## amorphous In-Ga-O with In:Ga = 1:1, O atom (bonded to 3 In and 1 Ga; to 2 In and 1 Ga without the defect; 3.38 Å from the defect) at an O vacancy with one H 3.2 Å away (charge -1; as H on metal; the missing O was bonded to 1 In and 2 Ga; the metals nearest to the vacant site are In at 1.7 Å, Ga at 1.7 Å, Ga at 2.2 Å, Ga at 2.6 Å and Ga at 3.5 Å)
HSE06 on r2SCAN geometries results
remark: such values missed their lab check; a learned potential made the glass; metals trap two of the electrons, and in HSE06 such forms are almost never as stable as charge +1; includes a lasting rearrangement of the glass
¹⁷O quadrupolar coupling constant C_Q: 3.57 MHz

## wurtzite Al<sub>0.75</sub>Sc<sub>0.25</sub>N:O with 6.25% anion-site substitution and 2.08% of cation sites vacant for charge compensation, (0001) film, ε<sub>xx</sub> = ε<sub>yy</sub> = +3%, single SQS cell (Al<sub>35</sub>Sc<sub>12</sub>N<sub>45</sub>O<sub>3</sub>)
r2SCAN+rVV10 results
mean bond length around Al: 1.918 angstrom

## single In-for-Mo substitution 4.6 Å deep in the Si-terminated (10-11) slab of hexagonal MoSi<sub>2</sub>
rev-vdW-DF2 results
remark: this method missed its lab check on pure metals
In-on-Mo defect formation energy E<sub>f</sub> (chemical potentials: gas-phase InH<sub>3</sub> − 3/2 H<sub>2</sub> for In, elemental solid for Mo): 2.46 eV

## HfZrO<sub>4</sub> (Pc), native oxygen interstitial, spin-polarized, total moment 0 μB at charge state +2 and 1 μB at charge state +1, not the lowest-energy structure but a metastable one at charge state +2
r²SCAN results
remark: one charge is never the lowest (negative U); one vibration describes it poorly; one charge would lose its carrier to a band; such values missed their lab check
energy of the effective phonon mode at charge +2, 1D configuration coordinate for the +2/+1 transition: 45 meV
HR factor, q = +1, starting at the q = +2 geometry: 140
energy of the effective phonon mode at charge +1, 1D configuration coordinate for the +2/+1 transition: 24 meV
PL band width W(0 K) for electron capture by the +2 state: 1.01 eV

## Ni<sub>2</sub>Si (Pnma), vacancy-mediated migration of rhenium, Ni-site species + V_Ni pair, cell setting with b < a < c
optB86b-vdW on r2SCAN geometries results
remark: not checked against measurements; activation energies built on it missed their lab check
activation energy for migration in the [010] direction: 1.75 eV
upper bound on the migration barrier within the (100) plane: 2.48 eV
E<sub>m</sub> (3D), upper bound: 2.71 eV
highest saddle-point energy for solute jumps, relative to the most stable solute–vacancy pair: 1.75 eV

## Si DB backed by three Si atoms near the Si(001)/HfO<sub>2</sub> interface, 0.7 Å into the Si from interface 2, the lower (001) face of Si against HfO2, total charge 0, reaction: Si-H + H2O → Si-OH + H2
HISS results
remark: one path at one site in one model; an end point may not be fully relaxed; the path dips below its end; not checked against measurements
final-state energy E<sub>FS</sub> measured from the neutral passivated site and gas-phase H<sub>2</sub>O at infinite separation: -1.34 eV

## TiAlN<sub>2</sub> (I4<sub>1</sub>/amd), antimony at an interstitial site, chemically ordered alloy
r²SCAN results
remark: not checked against measurements; it pushes an atom of N off its site
heat of solution of Sb from bulk antimony: 14.63 eV

## zinc-blende CdTe, complex formed by a vacancy on the cadmium sublattice and a sodium-on-cadmium substitution, lowest formation energy configuration for each q
DD-r2SCAN results
remark: not checked against measurements
relaxation volume for q = -1, E<sub>F</sub> at the VBM: -17.9 Å³
relaxation volume (charge state -1, electron reservoir at the CBM): -31.3 Å³
lowest (most negative or least positive) strain derivative of the formation energy among defect orientations, (001) biaxial tension, charge state -1, Fermi level at the valence band maximum: -3 meV/%
maximum dE_f/dε over defect orientations for biaxial tensile strain in the (001) plane, q = -1, E<sub>F</sub> at the VBM: 99 meV/%
strain derivative of the defect formation energy for uniaxial stress along [110] (tensile strain positive), charge state -1, E<sub>F</sub> at the VBM, minimum over defect orientations: -2 meV/%
formation energy change per unit tensile strain under [110] uniaxial stress, highest value over orientations, q = -1, E<sub>F</sub> at the valence band maximum: 83 meV/%

## amorphous In-Zn oxide (In:Zn = 2:1), O atom (bonded to 3 In and 1 Zn; 3.42 Å from the defect) at interstitial H (charge +1; as a hydroxyl; nearest metals Zn at 2.5 Å, In at 2.6 Å, In at 2.7 Å, In at 3.1 Å and Zn at 3.1 Å)
LAK on r2SCAN geometries results
remark: such values missed their lab check; a learned potential made the glass; includes a lasting rearrangement of the glass
¹⁷O quadrupolar coupling constant C_Q: -2.65 MHz

## zinc-blende SiGe (F-43m), Tc on Si's site, an ordered alloy, in its lowest form at each charge
HSE results
remark: not checked against measurements
donor level (+/0) above E<sub>v</sub>: 0.04 eV
∂(ε(+1/0) − E<sub>VBM</sub>)/∂P: -13 meV/GPa
d[E<sub>C</sub> − ε(+1/0)]/dP: -5 meV/GPa

## rock-salt MgO, platinum-on-magnesium substitution, charge 0, spin 1, about Oh symmetry, nucleus: Pt with 6 O at 2.23 Å, part of the defect and with the most spin
r2SCAN on HSE06 geometries results
remark: transition-metal guests' couplings missed their lab check; much of the isotropic part may be the PAW potential's error; the orbital term is left out, and may be large; in a test radical the isotropic part was over 25% off the all-electron value
isotropic hyperfine interaction a<sub>iso</sub> with platinum-195: -1232 MHz

## aqueous-phase ligand exchange equilibrium [Cr(C<sub>3</sub>H<sub>4</sub>N<sub>2</sub>)(H<sub>2</sub>O)<sub>5</sub>]³⁺ + C<sub>3</sub>H<sub>4</sub>N<sub>2</sub> ⇄ [Cr(C<sub>3</sub>H<sub>4</sub>N<sub>2</sub>)<sub>2</sub>(H<sub>2</sub>O)<sub>4</sub>]³⁺ + H<sub>2</sub>O, ligand, in any protonation state: imidazole
PBE0-D3(BJ)/SMD//B3LYP-D4 with no outer waters results
remark: the same calculation in ωB97M-V/SMD missed its lab check; the method's mean absolute error on like measurements is 10.0 log units
base-10 logarithm of the binding constant K at 25 °C: 7.5

## Si(001)-2×1 with all other surface sites capped by H, band of the wag of SiH2 bonded to two Si (mixed with the bend of SiH bonded to Cl and two Si; one mode per cell) at the reacting site before the step Cl* + H* → HCl(g) (with both atoms from the first of two neighbouring top atoms that aren't dimerised (SiH-Cl and SiH-H); each site atom also has an outer H), computational cell 2.4 nm² in area
r2SCAN+rVV10 results
remark: not checked against measurements
out-of-plane IR intensity per cell: 0.0 km/mol

## gas-phase formation of MoHI<sub>3</sub> and SiI(CH<sub>3</sub>)<sub>3</sub> from MoI<sub>4</sub> and SiH(CH<sub>3</sub>)<sub>3</sub> via ligand exchange
ωB97M-V//ωB97X-D3(BJ) results
remark: not checked against measurements
Δ<sub>r</sub>H(298 K): 18.2 kJ/mol
Gibbs free energy change for the reaction at 100 °C and 1 bar: 9.0 kJ/mol
Gibbs free energy change for the reaction at 200 °C and 1 bar: 5.7 kJ/mol
Gibbs free energy change for the reaction at 300 °C and 1 bar: 2.1 kJ/mol
Gibbs free energy change for the reaction at 400 °C and 1 bar: -1.6 kJ/mol

## Hf(cyclo[CCHCHCHCH])(CH3)2Cp adsorbed on Hf/N-terminated HfN(100)
rev-vdW-DF2 results
remark: this method missed its lab check
energy of formation from Hf(s), CH<sub>4</sub>(g) and H<sub>2</sub>(g): 8.50 eV

## α-In<sub>2</sub>Se<sub>3</sub>-structured In<sub>2</sub>Te<sub>3</sub> single layer, single-domain polarization reversal in a frozen cell, starting from fourfold metal below, sixfold above, reaction coordinate s = path length in all-atom coordinates
r2SCAN+rVV10 results
remark: not checked against measurements
z of the middle anion minus the mean metal z at s = 2.13 Å: 0.14 angstrom
z of the middle anion minus the mean metal z at s = 2.43 Å: 0.07 angstrom
z of the middle anion minus the mean metal z at s = 2.71 Å: 0.00 angstrom

## O interstitial in amorphous In-Zn-O (In:Zn = 1:1), at a site where it rests at charge 0 as a peroxide ion, with O bonded to In at 2.19 Å, In at 2.23 Å, In at 2.30 Å, and O bonded to Zn at 1.99 Å, In at 2.27 Å
HSE06 (relaxed in HSE06) results
remark: a learned potential made the glass; not checked against measurements, and a related check on crystals missed; one site in one model; includes a lasting rearrangement of the glass
double acceptor level (-/2-) below E<sub>c</sub>: 1.15 eV
double acceptor level (-/2-) above E<sub>v</sub>: 0.79 eV

## wurtzite Al<sub>0.67</sub>Sc<sub>0.33</sub>N(0001) thin-film capacitor with its top and bottom Pt(111) electrodes shorted together, 8 cation planes thick, ordered alloy with zigzag chains of the rarer cation, fcc Pt strained to fit the film, abrupt single-domain model, polarized from bottom to top, with one added N atom in the layer of cation plane 4 from the bottom, one per 55 Å², neutral cell
RPBE on r2SCAN+rVV10 geometries results
remark: not checked against measurements
ΔE<sub>f</sub>(added N), N<sub>2</sub> reference at 0 K, uncorrected: 3.75 eV

## the reaction Rh(cod)(Cp)* → Rh(cyclo[CCHCHCHCH])(cod)* + H* on Rh(211) precovered with 1.1 (Cp) per nm², 1.78 nm² cell, cod: 1,5-cyclooctadiene
rev-vdW-DF2 results
stretched C-H bond length in the TS geometry (bond breaking): 1.56 angstrom
magnitude of the TS imaginary frequency with the slab atoms held fixed: 798 cm-1
net Bader charge of the adsorbate at the transition state: -0.44 e
ZPE(TS) − ZPE(reactant state): -0.17 eV

## (101)-oriented alpha-cristobalite SiO<sub>2</sub> with 4.9 Q3 Si-OH surface sites per nm², band of the umbrella of CH3 bonded to N (one mode per cell) at the reacting site after the step O-HfCl3* + MeNH2 → O-HfCl2(NHMe)* + HCl (earlier: HfCl4 binds at O-H and loses Cl as HCl), computational cell 1.6 nm² in area
GGA-PBEsol results
remark: not checked against measurements; another conformer than in r2SCAN+rVV10; the product may have lower forms; rough, from few k-points
in-plane IR intensity per cell (x + y): 2.5 km/mol

## oxygen vacancy with 2 nearby Hf replaced by 2 La, near the interface of monoclinic HfO<sub>2</sub>(001) with amorphous SiO<sub>2</sub>, defect depth 0.2 Å from interface 1, host m-HfO<sub>2</sub>
HSE results
remark: one site in one model; a metastable level; this method missed its lab check
defect level (-1/-2) measured from the valence band edge of monoclinic HfO<sub>2</sub>: 3.35 eV

## amorphous Ga-Zn oxide (Ga:Zn = 2:1), O atom (bonded to 1 Ga and 2 Zn; 3.13 Å from the defect) at interstitial H (charge -1; as a hydroxyl; nearest metals Zn at 2.4 Å, Ga at 2.4 Å, Ga at 2.4 Å, Zn at 2.5 Å and Ga at 2.6 Å)
r²SCAN results
remark: such values missed their lab check; a learned potential made the glass; metals trap two of the electrons; includes a lasting rearrangement of the glass
¹⁷O quadrupolar coupling constant C_Q: 3.48 MHz
electric-field-gradient (EFG) asymmetry η: 0.51

## ZrN (Fm-3m), freestanding NW (wire axis ∥ [100], D = 0.45 nm), 6-atom Zr<sub>3</sub>N<sub>3</sub> repeat unit
r²SCAN results
remark: magnetic here, unlike the bulk, perhaps spuriously; another spin state competes
DOS at E<sub>F</sub>: 0.577 states/(eV atom)

## gaseous HfCl3(OEt), name: trichloro(ethoxo)hafnium
binary-encounter-Bethe (BEB) theory on Hartree-Fock orbitals with an ωB97M-V threshold results
remark: not checked against measurements
electron-impact ionisation rate coefficient for Maxwellian electrons at kT = 2 eV: 2.4e-16 m³/s
electron-impact ionisation rate coefficient for Maxwellian electrons at kT = 3 eV: 2.6e-15 m³/s

## bulk SiGe (F-43m) in which 3.12% of the germanium sites are occupied by vanadium (impurity density 7.3×10²⁰ cm⁻³), ordered alloy phase, periodic dopants in the neutral charge state, lattice vectors of the r2SCAN-relaxed undoped host
r²SCAN results
remark: not checked against measurements
SOC-induced change in E<sub>VBM</sub> − E<sub>F</sub> (undoped host, rigid-band approximation, same hole concentration): 0.055 eV

## wet-etch step in which aqueous OH⁻ breaks the Cd-Te bond of the CdTe cluster model Cd(OH)(H<sub>2</sub>O)<sub>2</sub>-TeH, hydrolysis reaction, 3 additional explicit waters, etchant concentration 1 mol/L
ωB97M-V/SMD//B3LYP-D4 results
remark: this method missed its lab check; the metal has fewer neighbors than in many solids, so may react far more easily than its film; the metal may hold too few waters; ωB97M-V's barriers on metals are below measured ones
ΔE‡_elec(gas) contribution to ΔG‡ (25 °C): 109.3 kJ/mol
ΔΔG‡_solv (continuum model, 25 °C): -42.8 kJ/mol
zero-point correction to the Gibbs free energy barrier at 25 °C: -6.5 kJ/mol
thermal enthalpy part of the Gibbs energy barrier at 25 °C: 1.8 kJ/mol
entropic contribution (−TΔS‡) to the Gibbs free energy of activation at 25 °C: -5.9 kJ/mol

## lattice diffusion of B in Ir
GGA-PBEsol results
remark: the same calculation in r2SCAN missed its lab check
activation energy for diffusion (including any defect formation energy): 2.50 eV

## amorphous mixed oxide of indium, gallium and zinc in the atomic proportions 2:3:1, O atom (bonded to 1 In, 1 Ga and 1 Zn; 3.92 Å from the defect) at an O vacancy (charge 0; the missing O was bonded to 2 In and 1 Ga; nearest metals Ga at 1.5 Å, In at 2.4 Å, In at 2.5 Å, Zn at 2.9 Å and Ga at 2.9 Å)
HSE06 on r2SCAN geometries results
remark: such values missed their lab check; a learned potential made the glass
¹⁷O quadrupolar coupling constant C_Q: 5.00 MHz

## baddeleyite-type HfO<sub>2</sub>, niobium-on-hafnium substitution, charge 0, spin 1/2, about C1 symmetry, nucleus: Nb with 7 O at 2.00 to 2.26 Å, part of the defect and with the most spin
DD-PBE0 on HSE06 geometries results
remark: not checked against measurements
eQV_zz/h of the ⁹³Nb nucleus: 125 MHz

## zinc-blende InP, complex formed by antisite phosphorus on the indium sublattice and antisite phosphorus on the indium sublattice, charge +2, Cs symmetry, local vibrational mode: the 2nd highest of 12 found about its light atoms, shared by the defect's P and P
r²SCAN results
remark: the defect has a further local mode, which wasn't calculated; further local modes may be missing; may depend on the cell's size and k-points
share of the mode's kinetic energy on the defect's P with the shorter distance to its nearest P: 0.40
kinetic-energy fraction of the mode carried by the higher-contributing of 2 P atoms 2.25 Å from the defect's P: 0.17
share of the mode's kinetic energy on the defect's P with the longer distance to its nearest P: 0.14
fraction of the mode's kinetic energy on a P atom 2.25 Å from the defect P (smaller fraction of 2 such atoms): 0.09
kinetic-energy fraction of the mode carried by the higher-contributing of 2 P atoms 2.28 Å from the defect's P: 0.03
fraction of the mode's kinetic energy on a P atom 2.28 Å from the defect P (smaller fraction of 2 such atoms): 0.03

## Pd_6/NiAl(110) (clean surface), energetically best mounded or standing shape
r2SCAN+rVV10 results
d<sub>min</sub>(Pd-Pd) in the cluster: 2.66 angstrom
nearest-neighbor distance to a surface Al atom: 2.37 angstrom
net Bader charge of the cluster: -4.02 e
net Hirshfeld spin moment of the cluster: 0.0 μ_B
E<sub>adh</sub> (vs. isolated cluster at its as-adsorbed geometry, positive if bound): 14.76 eV

## β-Ga<sub>2</sub>O<sub>3</sub> (C2/m), complex formed by an indium-on-gallium substitution and a beryllium-on-gallium substitution, charge 0, spin 1/2, on the Ga site with 4 O at a mean 1.84 Å and the Ga site with 6 O at a mean 2.00 Å, about C1 symmetry, nucleus: Ga with 6 O at 1.91 to 2.10 Å, 2.1 Å from the atom with the most spin
HSE results
nuclear quadrupole coupling constant (NQCC) of gallium-69: 18.8 MHz
EFG asymmetry (V<sub>xx</sub> − V<sub>yy</sub>)/V<sub>zz</sub>: 0.26
Voronoi spin population of the atom: -0.006 electrons
net s-electron spin within the atom's projector augmented-wave sphere: -0.003 electrons
spin-up minus spin-down p occupation in the atom's PAW sphere: -0.005 electrons